Crystal; Space group; Method; Remark; Formation enthalpy [eV per atom]; measured
Ta2W2Ge3Si5; Pm; LAK; doubtful: it includes the strain energy of another functional's geometry; -0.09; -
WMoSe4; P-6m2; DFT (LDA); doubtful: it includes the strain energy of another functional's geometry; -0.66; -
niobium oxide arsenate; Cc; DFT (PBE); -; -1.75; -
rock salt hafnium nitride; -; DFT (LDA); doubtful: it includes the strain energy of another functional's geometry; -2.22; formation enthalpy -88.2 kcal/mol (B1, 298 K)